Computed values

rhombohedral KTaO₃(112̄0) surface (R3̄, No. 148), 5.4 Å thick film by r²SCAN+rVV10 -> ionization potential 6.31 eV
BeZnTe2 (I-42d), (110) surface, 10.3 Å film by WC -> ionization potential 5.26 eV